crystal & symmetry & system & theory & density of states within about 0.4 eV of the Fermi energy [states/eV per atom] \\
\hline
Ta2Co & I4/mcm & Hf substituting for Ta, 1 in 16 & hybrid DFT (HSE06) & 0.639 \\